DFT results

formula & symmetry & system & theory & remark & isotropic component of the ⁹¹Zr hyperfine tensor [MHz] \\
\hline
monoclinic zirconia & P2$_{1}$/c & S substituting for O, charge +3, spin 1/2, on the O site with 3 Zr at a mean 2.09 Å, about C1 symmetry, nucleus: Zr with 7 O at 2.02 to 2.38 Å, 3.46 Å from the atom with the most spin & r2SCAN on HSE06 geometries & this charge is never the stable one; the isotropic part is numerically unsure by about 3 MHz; the isotropic part lacks core polarization; in a test radical the isotropic part was over 25% off the all-electron value & -5.74 \\
HfZrO4 & Pc & W on Hf's site, polar orthorhombic phase, Hf and Zr in alternate (001) planes, charge 0, spin 1, about C1 symmetry, nucleus: Zr with 7 O at 2.04 to 2.26 Å, 3.44 Å from the atom with the most spin & DD-PBE0 on HSE06 geometries & hardly checked against measurements for such a metal; the isotropic part is numerically unsure by about 3 MHz; the isotropic part lacks core polarization & -6.83 \\
ZrSiO4 & I41/amd & La on Zr's site next to La on Zr's site, charge +2, spin 2, about C2 symmetry, nucleus: Zr with 8 O at 2.05 to 2.30 Å, 2.11 Å from the atom with the most spin, mean of 2 alike & PBEsol on HSE06 geometries & the defect's images may have set the spin's place; the isotropic part is numerically unsure by about 3 MHz; the isotropic part lacks core polarization & 2.46 \\